Simulation summary

r²SCAN+rVV10 predicts that Y3InO6 [Ia-3] has a ρ of 5.51 g/cm^3, a ΔE vs. competing phases of 31 meV per atom and an atomization energy per atom of 6.66 eV per atom. r²SCAN's bands fitted to HSE06's (with spin-orbit coupling) gives In₄S₃ [Pnnm] (temperature: 300, bands: hse06, carriers: holes, doping: 19) an energy gap Eg of the band structure used, at the HSE06+SOC level of 1.03 eV.